Crystal & Case & Method & Remark & Stable charge with the Fermi level at the VBM of amorphous In2O3 [e] \\
\hline
O vacancy with added NH near the a-HfO$_2$/a-In$_2$O$_3$ interface & at a depth of 1.0 Å in amorphous HfO$_2$ from interface 1 & HSE06 hybrid DFT & one site in one model; shallow levels aren't counted; the passivant doesn't stay bonded at the defect; the defect moves or rebonds away from this site; a nearby site is lower; a lower state of another sort isn't counted; includes a wider rearrangement of the stack; a more oxidized form may be more stable; its depth differs with its charge & 6 \\